formula, symmetry, system, method, remark, result
CuPd intermetallic, "Pm-3m, #221", "decohesion between adjacent (100) planes, cut between atomic planes 1.49 Å apart, with Cu outermost on one side and Pd on the other", r2SCAN, not checked against measurements, "relaxed work of separation (both faces together, in the 1×1 cell) 3.75 J/m²; rigid work of separation (both faces together, unrelaxed) 3.79 J/m²; peak traction (in rigid separation) 23.4 GPa; opening at the peak traction 0.65 Å; rigid work of separation per broken bond 0.35 eV"
C, "Fd-3m, #227", "Si_{C}–H_{i}, net spin 1 μB at charge 0 and 0 μB at charge -1, in a metastable form at charge 0", HISS, the pair isn't bound at some charges; such values missed their lab check, vertical emission energy if radiative (electron capture at charge 0) 1.83 eV; vertical photoionization energy (electron release from charge -1) 2.73 eV; vertical emission energy if radiative (hole capture at charge -1) 3.29 eV; vertical photoionization energy (hole release from charge 0) 4.19 eV
aqueous reaction of water with the SiCN model cluster SiF3-N(CH3)2 that breaks the Si–N bond, -, "3 further explicit waters, in pure water, associative path", DLPNO-CCSD(T)/CBS//B3LYP-D4 plus ωB97M-V/SMD solvation, this method missed its lab check, Gibbs energy of the product complex relative to the separated reactants (25 °C) -98.3 kJ/mol
O vacancy near the interface of HfO2/SiO2 on the Si(001) substrate, -, "2.8 Å into the amorphous HfO2 from interface 3, the second interface of SiO2 with HfO2, at a site bonded to 4 Hf", HSE06, one site in one model, "net spin moment (charge state +1) 1 μB; shortest distance across the vacancy, Hf-Hf (charge state +1) 3.34 Å; largest Hirshfeld spin of one atom, on Hf (charge state +1) 0.27 μB"
Si2CN4, Aea2, Cd on C's site, r2SCAN, -, Bader charge of the Cd atom (defect charge +3) 1.23 e; Bader charge of the Cd atom (defect charge +2) 0.63 e; Bader charge of the Cd atom (defect charge 0) 0.41 e; Bader charge of the Cd atom (defect charge -2) 0.98 e
interstitial H near the interface of nitrided SiO2 on 4H-SiC(11-20), -, "0.2 Å into the 4H-SiC from interface 1, bonded to 1 N at charge +1, bonded to 1 Si at charge -1", HSE06, one site in one model, "net spin moment (charge state +1) 0.00 μB; length of the H atom's shortest bond, to N (charge state +1) 1.027 Å; intrinsic atomic orbital (IAO) charge of the H atom (charge state +1) 0.33 e"
amorphous In-Zn oxide (In:Zn = 2:1), -, "O atom (bonded to 2 In and 2 Zn; 4.00 Å from the defect) at interstitial H (charge -1; as H on metal; nearest metals Zn at 2.0 Å, In at 2.0 Å, Zn at 2.0 Å, Zn at 2.3 Å and Zn at 3.1 Å)", r2SCAN, "not checked against measurements; a learned potential made the glass; it may ionize in a larger cell; usually not the lowest form at this charge; without the cell's charged background, about 0.2 eV higher per unit of positive charge; with the core hole its sign may differ", initial-state O 1s binding-energy shift (relative to its element's mean in the defect-free film) 0.12 eV; initial-state O 1s binding-energy shift (relative to the same atom without the defect) -0.05 eV
corundum (Al2O3), -, "Hg_{Al}, charge +2, spin 1/2, about C1 symmetry, nucleus: O with 4 Al at 1.86 to 1.98 Å, 2.53 Å from the atom with the most spin", r2SCAN on HSE06 geometries, in a test radical the isotropic part was over 25% off the all-electron value, isotropic ¹⁷O hyperfine coupling a -9.80 MHz; axial ¹⁷O hyperfine coupling b (A∥ = a + 2b) -9.08 MHz
a free-standing (101) film of 6 cation layers cut from tetragonal (P42/nmc) HfO2, -, "indexed on a 3.6 × 3.6 × 5.2 Å cell, with 2 H2O taken up on each face, doped with 2 N for O and 1 O vacancy per 45 Å² cell, dopants in the second cation layer at the face with the lower vacuum level before doping", LDA on r2SCAN+rVV10 geometries, not checked against measurements; includes the doped film's leaving its phase; sensitive to the arrangement of H, change on doping in the vacuum-level step (face with the higher vacuum level before doping minus face with the lower vacuum level before doping) 0.17 eV
Si4O5N2 on (001) silicon, -, Si atom (bonded to 4 O at 1.62 to 1.63 Å; 1.8 Å from the defect's centre; 4.2 Å into the amorphous Si4O5N2 from the interface) at an N vacancy (charge 0; spin moment 1 μB; 3.0 Å into the amorphous Si4O5N2 from the interface) in a stack, PBEsol ΔSCF on HSE06 geometries, atoms' shifts narrowly missed their lab check; one small model of the interface; atoms move off their sites; the frozen core made Si's shifts 12% too large in test molecules; includes this model's interface dipole, initial-state part of the Si 2p shift (relative to the mean line inside the Si without the defect) 1.22 eV; final-state (screening) part of the Si 2p shift (relative to the mean line inside the Si without the defect) 2.07 eV
Zr(CH3CH(CH2)CH3)Br3 adsorbed on Al-terminated D023-ZrAl3(110), -, -, rev-vdW-DF2, -, shortest bond from adsorbate Zr to surface Al 2.92 Å; shortest bond from adsorbate Zr to surface Zr 3.01 Å; shortest bond from adsorbate Br to surface Al 2.54 Å; shortest bond from adsorbate C to surface Al 2.21 Å; longest Zr-Br bond length within the adsorbate 2.75 Å; Zr-C bond length within the adsorbate 2.48 Å
Ru at the coincidence interface of Rh(111) with Si-terminated 3C-SiC(111), -, "substituting on the most open Rh site, one solute atom per 0.75 nm², matched at 4:3 surface cells, rotated by 30°, SiC strained by 0.7% and 0.7%", r2SCAN, "not checked against measurements; an idealized interface, with no sites tried inside the SiC", segregation energy from a substitutional site in bulk Rh (negative if bound) 0.41 eV
bixbyite In2O3, Ia-3, "Se on O's site, net spin 1 μB at charge +1 and 0 μB at charge 0", HSE06, one charge is never the lowest (negative U); the host also self-traps holes; such energies were too low in their lab check, vertical emission energy if radiative (hole capture at charge 0) 0.48 eV
reaction Ru(acac)2(CO)2* → Ru(acac)2(CO)* + CO* on Al-terminated RuAl(100), -, acac: acetylacetonate, RPBE//rev-vdW-DF2, "the barrier may be far too high, as the path may not begin at the reactant's lowest pose", activation barrier from the adsorbed reactant 2.49 eV
C at the coincidence interface of Ir(111) with O-terminated α-quartz SiO2(0001), -, "one solute atom per 0.83 nm², matched at 13:4 surface cells, rotated by 13.9°, SiO2 strained by -0.4% and -0.4%", r2SCAN, "not checked against measurements; an idealized interface, with no sites tried inside the SiO2; the partner has distorted; may depend strongly on the coverage", segregation energy from an interstitial site in bulk Ir (negative if bound) (most stable site) -2.87 eV
polar o-Hf0.5Zr0.5O2 co-doped on the cation sublattice with Al (9.38%) and V (9.38%), -, "stress-free, one quasi-random Hf13Zr13Al3V3O64 cell", r2SCAN+rVV10, -, effective coordination number of V 4.5; mean bond length of V 1.813 Å; effective coordination number of O 2.9; mean bond length of O 2.047 Å